DFT (r2SCAN) predicts that Ti5NbN6 (100) in No. 12 (4.5-Å-thick slab) (remark: doubtful: it includes the strain energy of another functional's geometry) has a surface energy σ of 2.99 J/m2.